Computed values

Crystal & Space group & System & Theory & Remark & Result \\
\hline
restructured bare (010) surface of β-Ga₂O₃ following adsorption of 10.2 molecules of HF per square nanometer & - & removal of one surface atom as GaF3(g), simulation cell with a 1.37 nm² cross-section parallel to the surface & r2SCAN+rVV10 & not checked against measurements; a rebuilt layer, which a real surface needn't reach; an upper bound & energy cost of removal at the easiest site found, with any ligands abstracted from the surface 5.31 eV \\
bare molybdenum(110) & - & reaction Et2S → C4H9S* + H* (by C-H scission; Et2S = diethyl sulfide), cell footprint 1.12 nm² & optB88-vdW//r2SCAN+rVV10 & not checked against measurements & reaction energy to the adsorbed products relative to the separated reactants (annealed surface) -2.43 eV \\
α-cristobalite SiO₂(101) with a single-silanol density of 4.9 nm⁻² & - & reaction O-SiH2(NEt2)* + NH2 → O-SiH(NEt2)* + NH3 (hydrogen abstraction by a radical; following O-H* + SiH2(NEt2)2 → O-SiH2(NEt2)* + HNEt2; the grafted Si is bonded to one O of the surface), calculated in a cell of 1.63 square nanometers & r2SCAN+rVV10 & - & position of the slab's highest filled level on the vacuum scale following the reaction and release of any volatile product -4.87 eV; vacuum-aligned lowest empty level of the slab after reaction and purge of any gaseous product -2.56 eV; reaction-induced change in the cell's outward surface dipole, with any gaseous byproduct removed, relative to the surface before the step -0.03 e Å \\
TiN(111) covered by 2/3 ML O + 1/3 ML OH, both on the N sites that continue the bulk lattice & - & Mo atom (in C8H27MoN4; bonded to 4 N, and to O of the surface) of reacted Mo(NMe2)4 (turned into C8H27MoN4 (with H3 from the slab, on O)), adsorbed at an areal density of 1.08/nm² & r2SCAN ΔSCF on r2SCAN+rVV10 geometries & not checked against measurements; an idealized termination; other products may be lower; less sure for a transition metal in a compound & core-level Mo 3d5/2 binding-energy shift (relative to Mo bonded to 4 N in gaseous Mo(NMe2)4, after adding the adsorbate-free surface's work function) -2.31 eV; initial-state part of the Mo 3d5/2 shift (relative to Mo bonded to 4 N in gaseous Mo(NMe2)4, after adding the adsorbate-free surface's work function) 0.99 eV; final-state (screening) part of the Mo 3d5/2 shift (relative to Mo bonded to 4 N in gaseous Mo(NMe2)4, after adding the adsorbate-free surface's work function) -3.30 eV \\
nickel disilicide (NiSi₂) & Fm3̄m, No. 225 & nickel atoms randomly occupying silicon lattice sites, c = 5.8/100 per lattice site, or 9% relative to Si sites only & DFT (PBEsol) & - & rms displacement u_rms of atoms from their lattice sites 0.12 Å; largest principal strain against the perfect crystal at equal volume (in any cell, uncertain by up to 2 points) 0.6 % \\
gaseous TaCl4(acac) & - & name: (acetylacetonato)tetrachlorotantalum & ωB97M-V without VV10//ωB97X-D3(BJ) & - & permanent dipole moment 6.94 D \\
cyclic adsorbate cyclo[CH₂CH₂CH₂CH₂CH₂] on a Cu(111) slab & - & - & detailed balance with unit sticking on rev-vdW-DF2 & this method missed its lab check on binding energies & common logarithm of the desorption rate coefficient k_des in s⁻¹ at 200 °C 11.1; common logarithm of the desorption rate coefficient k_des in s⁻¹ at 300 °C 11.8; common logarithm of the desorption rate coefficient k_des in s⁻¹ at 400 °C 12.3 \\
isolated Al₂O₃(001) slab of 6 cation layers built from the θ phase (C2/m) & - & hkl for a 11.8 × 2.9 × 5.6 Å cell, 2×1 in-plane cell, +2 HF per face per 34 Å² & one-shot HSE06 on r2SCAN+rVV10 orbitals and geometries & not checked against measurements; sensitive to the arrangement of H; the k-mesh can miss a band edge & VBM depth below the mean vacuum level of the two faces 9.14 eV; electron affinity χ (two-surface average) 2.33 eV; computed band gap Eg (counting any surface states) 6.8 eV \\
amorphous indium-gallium oxide (3:1 In:Ga) & - & O atom (bonded to 2 In and 1 Ga; 3.58 Å from the defect) at interstitial H (charge +1; as a hydroxyl; nearest metals In at 2.6 Å, In at 2.7 Å, In at 2.8 Å, In at 2.9 Å and In at 3.0 Å) & HSE06 on r2SCAN geometries & such values missed their lab check; a learned potential made the glass; includes a lasting rearrangement of the glass & ¹⁷O quadrupolar coupling constant C_Q 4.96 MHz \\
Ru(0001), with a quarter layer of O in hcp hollows (2×2) & - & N atom (bonded to 2 C and Hf; one of 2 alike) of intact adsorbed Hf(NMe2)4, coverage 0.99 per nm² & r2SCAN+rVV10 & - & length of the shortest nitrogen–carbon bond 1.45 Å; maximum N–C bond length 1.46 Å; N-Hf bond distance 2.06 Å; height relative to the topmost heavy atom of the surface before adsorption 2.5 Å \\
polar o-phase (Pca21) Hf₀.₅Zr₀.₅O₂ (010) film with 6 layers of metal ions and vacuum on both sides & - & polar axis c, Hf and Zr in alternate planes, with 1 × (3 O replaced by 2 N) on each face per 27 Å² cell & HSE06 on r2SCAN+rVV10 geometries & this method missed its lab check; the k-mesh can miss a band edge & IP (bulk VBM, higher-vacuum-level side) 8.14 eV; bulk-based ionization potential (IP) of the surface with lower E_vac 6.64 eV \\
the first transition state in the aqueous cleavage of the Si-O bond of C6H18O3Si3 (SMILES C[Si]1(C)O[Si](C)(C)[O:2][Si:1](C)(C)O1, between its mapped atoms) by OH⁻ & - & 3 further explicit waters, etchant at 1 mol/L, associative path; at this point: Si-O forms & B3LYP-D4/C-PCM & - & Si(central)–O(leaving) bond length 1.666 Å; absolute value of the imaginary frequency 119 cm^-1; length of the partially formed Si-O bond 2.422 Å; bond angle between the attacking and departing groups 77 ° \\